Calculated properties

ordered InSe0.25S0.75 (space group P1, No. 1), (001) plane strained biaxially by +1.5% by GW (G0W0@PBE) => calculated band gap 2.0 eV
ordered Sn0.5Si0.5O2 (space group Pmn2_1, No. 31), (001) plane strained biaxially by +2.4% by rigid-ion Morse (force field) => energy relative to the unstrained cell 13.74 meV/atom, mean in-plane stress, positive in tension 8.776 GPa